non-crystalline TiO<sub>2</sub> with 4.1 surface OH groups per square nanometer, reaction [C5H13O2Si]* + Ru(tmm)(CO)3 → [C5H13O2Si]Ru(tmm)(CO)2* + CO (Ru(tmm)(CO)3 = tricarbonyl(trimethylenemethane)ruthenium) at a full inhibitor layer of trimethoxy(propyl)silane (bound by Si(nPr)(OMe)3 + H* → SiC5H13O2* + CH4O; 2.0 per nm²), 1.46 nm² supercell, gas pressure 10 Pa; transition-state theory on HSE06-D3(BJ)//r2SCAN+rVV10 (remark: not checked against measurements; one patch of a glass that a learned potential made; with estimated vibrations); Arrhenius desorption energy E<sub>des</sub> of the gaseous product, T = 250 °C 0.19 eV; log10 of the desorption rate constant of the gaseous product in s⁻¹ at 250 °C 12.5
methylated amorphous SiO2 (a model of SiOCH), with 2.8 Si-CH3 and 1.4 OH per nm², reaction O-H* + Ru(EtCp)(dmpd) → O-Ru(EtCp)* + Hdmpd (Ru(EtCp)(dmpd) = (2,4-dimethylpentadienyl)(ethylcyclopentadienyl)ruthenium) at a full inhibitor layer of (dimethylamino)trimethylsilane (bound by SiMe3(NMe2) + H* → SiC3H9* + C2H7N; 0.7 per nm²), 1.45 nm² cell, gas at 10 Pa; transition-state theory on HSE06-D3(BJ)//r2SCAN+rVV10 (remark: not checked against measurements; one patch of a glass that a learned potential made; the slab may have a lower form; with estimated vibrations); Arrhenius desorption energy E<sub>des</sub> of the gaseous product, T = 250 °C 1.37 eV; log10 of the desorption rate constant of the gaseous product in s⁻¹ at 250 °C 6.6
non-crystalline HfO<sub>2</sub> with 6.7 surface OH groups per square nanometer, reaction O-H* + HfI4 → O-HfI3* + HI at a full inhibitor layer of acetylacetone (enol) (bound by Hacac + OH* → C5H7O2* + H2O; 3.3 per nm²), less one molecule per cell,, 1.19 nm² supercell, gas pressure 10 Pa; transition-state theory on r2SCAN+rVV10 (remark: not checked against measurements; one patch of a glass that a learned potential made; the separated products may be too high; with estimated vibrations); Arrhenius desorption energy E<sub>des</sub> of the gaseous product, T = 250 °C 0.41 eV; log10 of the pre-exponential of the product desorption step in s⁻¹ at 250 °C 15.5; log10 of the desorption rate constant of the gaseous product in s⁻¹ at 250 °C 11.5
β-Si3N4(0001) with 6.0 OH and 6.0 NH per nm², reaction O-H* + RuCpEt(CO)2 → O-Ru(C5H5)(CO)2* + C2H6 (RuCpEt(CO)2 = dicarbonyl(cyclopentadienyl)(ethyl)ruthenium), 1.50 nm² cell, gas at 10 Pa; transition-state theory on ωB97M-V//r2SCAN+rVV10 (remark: not checked against measurements; the slab has a lower form); Arrhenius desorption energy E<sub>des</sub> of the gaseous product, T = 250 °C 0.20 eV; log10 of the desorption rate constant of the gaseous product in s⁻¹ at 250 °C 12.1
hydroxylated monoclinic ZrO2(-111), with 4.5 bridging OH per nm², reaction OH* + BuSH → SBu* + H2O (BuSH = butanethiol), 1.33 nm² cell, gas at 10 Pa; transition-state theory on HSE06-D3(BJ)//r2SCAN+rVV10 (remark: not checked against measurements); Arrhenius desorption energy E<sub>des</sub> of the gaseous product, T = 250 °C 0.97 eV; log10 of the desorption rate constant of the gaseous product in s⁻¹ at 250 °C 7.0
non-crystalline Ta<sub>2</sub>O<sub>5</sub> with 4.7 surface OH groups per square nanometer, reaction O-H* + HfCp(NMe2)3 → O-Hf(C5H5)(NMe2)2* + HNMe2 (HfCp(NMe2)3 = (cyclopentadienyl)tris(dimethylamido)hafnium), 1.27 nm² supercell, gas pressure 10 Pa; transition-state theory on optB88-vdW//r2SCAN+rVV10 (remark: not checked against measurements; an upper limit; one patch of a glass that a learned potential made; the slab has a lower form); Arrhenius desorption energy E<sub>des</sub> of the gaseous product, T = 250 °C 0.84 eV; log10 of the desorption rate constant of the gaseous product in s⁻¹ at 250 °C 10.7
amorphous Al2O3 with 7.2 OH per nm², reaction O-H* + GaMe3 → O-GaMe2* + CH4 (GaMe3 = trimethylgallium), 1.11 nm² cell, gas at 10 Pa; transition-state theory on HSE06-D3(BJ)//r2SCAN+rVV10 (remark: not checked against measurements; one patch of a glass that a learned potential made; the slab has a lower form); Arrhenius desorption energy E<sub>des</sub> of the gaseous product, T = 250 °C 0.12 eV; log10 of the desorption rate constant of the gaseous product in s⁻¹ at 250 °C 11.3